Calculated properties

With PBEsol on HSE06 geometries, we obtain for As<sub>N</sub>–Mn<sub>Ga</sub> in α-GaN (charge +1, spin 3/2, about Cs symmetry, nucleus: Ga with 4 N at 1.94 to 1.98 Å, 3.29 Å from the atom with the most spin, mean of 2 alike) (remark: the isotropic part lacks core polarization) an isotropic ⁶⁹Ga hyperfine coupling a of 36.1 MHz and an axial ⁶⁹Ga hyperfine coupling b (A∥ = a + 2b) of 1.98 MHz. With DD-PBE0 on HSE06 geometries, we obtain for a Ca<sub>Ga</sub> center in β-Ga<sub>2</sub>O<sub>3</sub> in C2/m (charge +1, spin 1, on the Ga site with 6 O at a mean 2.00 Å, about C1 symmetry, nucleus: Ga with 4 O at 1.81 to 1.88 Å, 3.59 Å from the atom with the most spin) (remark: the isotropic part lacks core polarization) an isotropic ⁶⁹Ga hyperfine coupling a of -30.3 MHz and an axial ⁶⁹Ga hyperfine coupling b (A∥ = a + 2b) of -0.41 MHz. Calculations on a W<sub>Ga</sub> center in zinc-blende GaAs in F-43m (charge +1, spin 1, about Td symmetry, nucleus: Ga with 4 As at 2.45 to 2.46 Å, 8.01 Å from the atom with the most spin, mean of 12 alike) with hybrid DFT (HSE06) (remark: the isotropic part lacks core polarization) yield an isotropic ⁶⁹Ga hyperfine coupling a of 2.08 MHz and an axial ⁶⁹Ga hyperfine coupling b (A∥ = a + 2b) of 0.13 MHz. Calculations on Si on Ga's site next to interstitial H in zinc-blende GaP in F-43m (charge +1, spin 1/2, about C3v symmetry, nucleus: Ga with 4 P at 2.35 to 2.36 Å, 5.68 Å from the atom with the most spin, mean of 3 alike) with DD-PBE0 on HSE06 geometries (remark: this charge is never the stable one; the isotropic part lacks core polarization) yield an isotropic ⁶⁹Ga hyperfine coupling a of 33.0 MHz and an axial ⁶⁹Ga hyperfine coupling b (A∥ = a + 2b) of 2.24 MHz. Calculations on C<sub>O</sub>–Ga<sub>Hf</sub> in HfZrO<sub>4</sub> (hafnium zirconium oxide) in Pc (polar orthorhombic phase, Hf and Zr in alternate (001) planes, charge 0, spin 1/2, on the O site with 2 Hf and 1 Zr at a mean 2.11 Å, about C1 symmetry, nucleus: Ga with 3 O at 1.83 to 1.97 Å and 1 C at 1.90 Å, part of the defect, 1.9 Å from the atom with the most spin) with hybrid DFT (HSE06) (remark: this charge is never the stable one; the isotropic part lacks core polarization) yield an isotropic ⁶⁹Ga hyperfine coupling a of -227 MHz and an axial ⁶⁹Ga hyperfine coupling b (A∥ = a + 2b) of 7.60 MHz. With DD-PBE0 on HSE06 geometries, we obtain for Al<sub>Ge</sub>–Ga<sub>Ge</sub> in tetragonal GeO<sub>2</sub> (charge 0, spin 1, about Cs symmetry, nucleus: Ga with 6 O at 1.87 to 2.06 Å, part of the defect, 2.06 Å from the atom with the most spin) (remark: the isotropic part lacks core polarization) an isotropic ⁶⁹Ga hyperfine coupling a of -36.2 MHz and an axial ⁶⁹Ga hyperfine coupling b (A∥ = a + 2b) of -0.78 MHz. With DD-PBE0 on HSE06 geometries, we obtain for Ga on Al's site next to N on O's site in alpha-Al2O3 in R-3c (charge 0, spin 1/2, about C1 symmetry, nucleus: Ga with 1 N at 1.89 Å and 5 O at 1.90 to 2.09 Å, part of the defect, 1.89 Å from the atom with the most spin) (remark: the isotropic part lacks core polarization) an isotropic ⁶⁹Ga hyperfine coupling a of -88.3 MHz and an axial ⁶⁹Ga hyperfine coupling b (A∥ = a + 2b) of 4.24 MHz. Calculations on Ga on Si's site next to interstitial Co in diamond cubic Si in Fd-3m (charge 0, spin 1, about C3v symmetry, nucleus: Ga with 4 Si at 2.35 to 2.45 Å and 1 Co at 2.43 Å, part of the defect, 2.43 Å from the atom with the most spin) with hybrid DFT (HSE06) (remark: the isotropic part lacks core polarization) yield an isotropic ⁶⁹Ga hyperfine coupling a of 2.33 MHz and an axial ⁶⁹Ga hyperfine coupling b (A∥ = a + 2b) of -4.58 MHz. With hybrid DFT (HSE06), we obtain for Ga<sub>Mg</sub>–Li<sub>Mg</sub> in rock-salt MgO (charge -1, spin 1/2, about C2v symmetry, nucleus: Ga with 4 O at 2.03 to 2.19 Å, part of the defect and with the most spin) (remark: this charge is never the stable one; the isotropic part lacks core polarization) an isotropic ⁶⁹Ga hyperfine coupling a of 7776 MHz and an axial ⁶⁹Ga hyperfine coupling b (A∥ = a + 2b) of 13.9 MHz.